formula & symmetry & case & method & remark & work function Φ [eV] \\
\hline
L21 AlMn2Ti & - & (110) facet, 8.3 Å thick film & r2SCAN & doubtful & 4.23 \\
PtSbAs & P2_13, cubic & (001) facet, 9.3 Å thick film & r2SCAN & - & 5.04 \\
NiPt2Ta & Pmmn, orthorhombic & (100) facet, 8.8 Å thick film & BLYP & - & 4.47 \\
InPtY2 & P4/mmm, tetragonal & (110) facet, 5.0 Å thick film & r2SCAN & - & 3.26 \\
AlZnPd4Zr2 & P-3m1, trigonal & (10-10) facet, 3.7 Å thick film & r2SCAN & - & 3.87 \\
VCr8 & I4/mmm & (110) surface, 12.0 Å film & r2SCAN & - & 4.88 \\
BiIn3Te4 & I4/mmm, tetragonal & (100) facet, 6.2 Å thick film & r2SCAN & doubtful & 4.26 \\
PdTi & - & slab cut parallel to the (100) plane, thickness ≈ 11 Å, Pt substituted for the outermost Pd & HSE06 & - & 4.11 \\
Sc2SiSe & R-3m, rhombohedral & (10-10) facet, 10.9 Å thick film & HSE06 & - & 3.69 \\
hexagonal zirconium monoxide & P-62m, hexagonal & (10-10) facet, 16.7 Å thick film & v2-sregTM & - & 3.71 \\
CoSc2Mg2 & I4/mmm, tetragonal & (110) facet, 8.8 Å thick film & PBEsol & - & 3.54 \\
Ca (calcium) & - & slab cut parallel to the (0001) plane, thickness ≈ 13 Å & LDA & - & 3.12 \\
InCuAu2 & I4/mmm, tetragonal & (100) facet, 8.3 Å thick film & LDA & doubtful & 4.51 \\
BaCa & P4/nmm & (001) surface, 9.0 Å film & HSE06 & - & 2.24 \\
NiRu3Y4 & - & slab cut parallel to the (100) plane, thickness ≈ 7 Å, indexed as {110} in the underlying cubic cell, Co substituted for the outermost Ni & PBEsol & - & 3.85 \\
NbGeAs & P4/nmm & (100) surface, 8.9 Å film & LDA & - & 4.80 \\
Bi2Pd4Sr & P4_2/mnm, tetragonal & (001) facet, 10.9 Å thick film & HSE06 & - & 3.92 \\
TiVMo2N4 & P-6m2 & (11-20) surface, 7.0 Å film & r2SCAN+SOC & - & 3.88 \\
Ru2NbTi & P4/mmm, tetragonal & (110) facet, 10.8 Å thick film & r2SCAN & - & 4.45 \\
Fe2VNb & P4/mmm, tetragonal & (110) facet, 7.9 Å thick film & PBEsol & doubtful & 4.61 \\
InZnZr2 & P4/mmm, tetragonal & (110) facet, 8.6 Å thick film & r2SCAN & - & 3.82 \\
Cu8Ge & I4/mmm, tetragonal & (100) facet, 3.8 Å thick film & r2SCAN & - & 4.16 \\
LaIrAl3 & I4mm & (100) surface, 10.7 Å film & r2SCAN & - & 3.86 \\
VIn2O5 & Cmcm, orthorhombic & (010) facet, 10.7 Å thick film & PBEsol & doubtful & 4.78 \\